Computed values

Si2YZr [#26]; r2SCAN; average imaginary part of the interband relative permittivity (800–2500 nm): 27
Mn3O16Sb2Ti3 [#1]; r2SCAN+U; mean net atomic charge of Mn from Bader analysis: 1.90 e; mean net atomic charge of Ti from Bader analysis: 2.38 e; mean net atomic charge of Sb from Bader analysis: 3.07 e; mean net atomic charge of O from Bader analysis: -1.19 e
Mo2Ni3Pt3 [Immm]; r2SCAN; average atomic basin volume of molybdenum from Bader analysis: 12.9 Å3; average atomic basin volume of nickel from Bader analysis: 10.6 Å3; average atomic basin volume of platinum from Bader analysis: 17.0 Å3
I3LiRbTl [#11]; r2SCAN+rVV10; magnitude of the Li quadrupole coupling constant: 0.033 MHz; highest Li NQR frequency: 0.019 MHz; electric field gradient Vzz at Tl: 3.82 ×10²¹ V/m²; ηQ(Tl): 0.67
Pt3Si4 [#12]; r2SCAN; unscreened Drude plasma frequency ħω_p: 6.34 eV; minimum unscreened ħω_p over polarizations: 5.01 eV; energy of the lowest plasmon mode: 20.16 eV; localized surface plasmon resonance quality factor −ε1/ε2 at 633 nm: 0.27; solar-weighted absorptance of an optically thick sample: 39 %; daylight transmission at 10 nm thickness: 38 %
NaPS4Sr [#11]; r2SCAN+rVV10; calculated minimum direct energy gap: 2.77 eV
K4N8U3Zn [#166]; r2SCAN; volume per atom: 16.3 A^3/atom
Br6NpPd [#12]; r2SCAN+rVV10; NN Pd–Br separation: 2.48 Å; NN Np–Br separation: 2.68 Å